crystal, system, method, remark, result
hydroxylated α-cristobalite SiO₂(101) (4.9 single silanols/nm²), "reaction O-[C3H9Si]* + MoO2Cl2 → O-MoOCl2(O[C3H9Si])* at a full inhibitor layer of (dimethylamino)trimethylsilane (bound by SiMe3(NMe2) + H* → SiC3H9* + C2H7N; 2.5 per nm²), less one molecule per cell,, A = 1.63 nm², P = 10 Pa", transition-state theory on r2SCAN+rVV10, not checked against measurements; with estimated vibrations, "log10 of the pre-exponential factor for the reaction from the adsorbed state in s⁻¹ at 400 °C 13.2; log10 k_fwd (k_fwd in s⁻¹, adsorbed reactant) at 400 °C -2.9"
Ru(0001) (clean surface), "reaction Ta(NMe2)5 → Ta(NMe2)4* + NMe2* (Ta(NMe2)5 = pentakis(dimethylamido)tantalum) at a full inhibitor layer of butanethiol (bound by BuSH → C4H9S* + ½ H2; 5.7 per nm²), less one molecule per cell,, A = 1.57 nm², P = 10 Pa", transition-state theory on r2SCAN+rVV10, "not checked against measurements; from a constrained structure, not a true saddle; with estimated vibrations", "log10 of the pre-exponential factor for the reaction from the adsorbed state in s⁻¹ at 250 °C 9.0; log10 k_fwd (k_fwd in s⁻¹, adsorbed reactant) at 250 °C -51.9"
β-phase Si₃N₄(0001) covered by 6.0 OH and 6.0 NH per nm², "reaction O-H* + RuCpEt(CO)2 → O-RuEt(CO)2* + CpH (RuCpEt(CO)2 = dicarbonyl(cyclopentadienyl)(ethyl)ruthenium), A = 1.50 nm², P = 10 Pa", transition-state theory on r2SCAN+rVV10, this method missed its lab check on sticking probabilities; the slab has a lower form; with estimated vibrations, "log10 of the pre-exponential factor for the reaction from the adsorbed state in s⁻¹ at 250 °C 12.2; log10 k_fwd (k_fwd in s⁻¹, adsorbed reactant) at 250 °C -2.4"